First-principles data

Q: What does DFT-PBEsol give for GaNaTe2 (space group I-42d, tetragonal)?
A: The V/N is 33.1 A^3/atom.

Task: estimate the DFT-PBEsol result for gamma′-Co3Ti (remark: doubtful).
Answer: total magnetic moment per atom 0.59 μB/atom

Task: estimate the rVV10 result for GaInNAs (space group R3m) (at 4 GPa).
Answer: cell parameter a 3.118 angstrom, cell length c 25.72 angstrom, crystal density 6.290 g/cm³, mean NN distance 2.159 angstrom, minimum first-shell distance around Ga 1.924 angstrom and largest Ga–ligand distance in the first coordination shell 1.924 angstrom

As measured, unstrained WNiO4 (wolframite, P2/c) has a band gap of 2.97 eV.
Task: estimate the B3LYP result for WNiO4 (space group P2/c, monoclinic) (uniaxial strain ε = +2% along [100]) (remark: not the ground state).
Answer: calculated bandgap energy 3.54 eV

Task: estimate the MACE-MPA-0 (machine-learned potential) result for Al3ZnEu2 (space group R-3m, rhombohedral).
Answer: V/N 21.7 A^3/atom

Q: What does Stillinger-Weber (force field) give for CdZnSeTe (space group P3m1)?
A: The V/N is 27.8 A^3/atom.

Q: What does DFT-PBEsol give for Cu2CeGe2 (space group I4/mmm, tetragonal)?
A: The total magnetic moment per atom is 0.08 μB/atom.

Task: estimate the Stillinger-Weber (force field) result for Cd5SSe4 (space group R3m, rhombohedral) (remark: without LO-TO splitting).
Answer: top zone-centre optical mode 358 cm⁻¹